Calculated properties

Calculations on trigonal GaBAsSb (P3m1) with LDA yield an E_form of 0.24 eV per atom.
With PBE, we obtain for chalcopyrite MgSiN₂ (under 2.5 GPa pressure) a computed bandgap energy of 3.49 eV. When MgSiN2 (Pna21) at ambient pressure is measured, the band gap is 5.6 eV (X-ray emission and absorption).